gaseous Mo(CO)2(PF3), name: dicarbonyl(trifluorophosphine)molybdenum | G0W0@ωB97X-D3(BJ)//ωB97X-D3(BJ) (remark: not checked against measurements) | binding energy of occupied level 1 (counted from the highest, with levels of like energy grouped) 8.2 eV | binding energy of occupied level 2 (counted from the highest, with levels of like energy grouped) 8.5 eV | binding energy of occupied level 3 (counted from the highest, with levels of like energy grouped) 12.6 eV | binding energy of occupied level 4 (counted from the highest, with levels of like energy grouped) 14.3 eV | binding energy of occupied level 5 (counted from the highest, with levels of like energy grouped) 14.8 eV | binding energy of occupied level 6 (counted from the highest, with levels of like energy grouped) 14.9 eV
gaseous Rh(EtCp)(CO), name: carbonyl(ethylcyclopentadienyl)rhodium | G0W0@ωB97X-D3(BJ)//ωB97X-D3(BJ) (remark: not checked against measurements; a ground state's spin is unsure) | binding energy of occupied level 1 (counted from the highest, with levels of like energy grouped) 6.7 eV | binding energy of occupied level 2 (counted from the highest, with levels of like energy grouped) 7.8 eV | binding energy of occupied level 3 (counted from the highest, with levels of like energy grouped) 8.5 eV | binding energy of occupied level 4 (counted from the highest, with levels of like energy grouped) 9.2 eV | binding energy of occupied level 5 (counted from the highest, with levels of like energy grouped) 9.6 eV | binding energy of occupied level 6 (counted from the highest, with levels of like energy grouped) 10.1 eV
gaseous WF5Cl, name: chloropentafluorotungsten | G0W0@ωB97X-D3(BJ)//ωB97X-D3(BJ) (remark: not checked against measurements) | binding energy of occupied level 1 (counted from the highest, with levels of like energy grouped) 13.1 eV | binding energy of occupied level 2 (counted from the highest, with levels of like energy grouped) 14.3 eV | binding energy of occupied level 3 (counted from the highest, with levels of like energy grouped) 15.5 eV | binding energy of occupied level 4 (counted from the highest, with levels of like energy grouped) 16.1 eV | binding energy of occupied level 5 (counted from the highest, with levels of like energy grouped) 16.6 eV | binding energy of occupied level 6 (counted from the highest, with levels of like energy grouped) 16.7 eV
gaseous ZnEt(OMe), name: ethyl(methoxo)zinc | G0W0@ωB97X-D3(BJ)//ωB97X-D3(BJ) | binding energy of occupied level 1 (counted from the highest, with levels of like energy grouped) 9.7 eV
gaseous Au(PF3), name: (trifluorophosphine)gold | G0W0@ωB97X-D3(BJ)//ωB97X-D3(BJ) (remark: not checked against measurements) | binding energy of occupied level 1 (counted from the highest, with levels of like energy grouped) 7.2 eV | binding energy of occupied level 2 (counted from the highest, with levels of like energy grouped) 10.4 eV | binding energy of occupied level 3 (counted from the highest, with levels of like energy grouped) 10.8 eV | binding energy of occupied level 4 (counted from the highest, with levels of like energy grouped) 11.4 eV | binding energy of occupied level 5 (counted from the highest, with levels of like energy grouped) 11.7 eV | binding energy of occupied level 6 (counted from the highest, with levels of like energy grouped) 12.0 eV
gaseous ScCl2, name: scandium dichloride | G0W0@ωB97X-D3(BJ)//ωB97X-D3(BJ) (remark: not checked against measurements) | binding energy of occupied level 1 (counted from the highest, with levels of like energy grouped) 7.4 eV | binding energy of occupied level 2 (counted from the highest, with levels of like energy grouped) 11.5 eV | binding energy of occupied level 3 (counted from the highest, with levels of like energy grouped) 11.7 eV | binding energy of occupied level 4 (counted from the highest, with levels of like energy grouped) 12.7 eV | binding energy of occupied level 5 (counted from the highest, with levels of like energy grouped) 23.7 eV | binding energy of occupied level 6 (counted from the highest, with levels of like energy grouped) 38.1 eV
gaseous SiEtF, name: ethylfluorosilicon | G0W0@ωB97X-D3(BJ)//ωB97X-D3(BJ) | binding energy of occupied level 1 (counted from the highest, with levels of like energy grouped) 9.0 eV | binding energy of occupied level 2 (counted from the highest, with levels of like energy grouped) 12.8 eV | binding energy of occupied level 3 (counted from the highest, with levels of like energy grouped) 13.0 eV | binding energy of occupied level 4 (counted from the highest, with levels of like energy grouped) 13.3 eV | binding energy of occupied level 5 (counted from the highest, with levels of like energy grouped) 15.5 eV | binding energy of occupied level 6 (counted from the highest, with levels of like energy grouped) 15.6 eV
gaseous GaH(OiPr), name: hydrido(isopropoxo)gallium | G0W0@ωB97X-D3(BJ)//ωB97X-D3(BJ) (remark: not checked against measurements) | binding energy of occupied level 1 (counted from the highest, with levels of like energy grouped) 7.9 eV | binding energy of occupied level 2 (counted from the highest, with levels of like energy grouped) 10.2 eV | binding energy of occupied level 3 (counted from the highest, with levels of like energy grouped) 10.4 eV | binding energy of occupied level 4 (counted from the highest, with levels of like energy grouped) 11.0 eV | binding energy of occupied level 5 (counted from the highest, with levels of like energy grouped) 12.1 eV | binding energy of occupied level 6 (counted from the highest, with levels of like energy grouped) 12.7 eV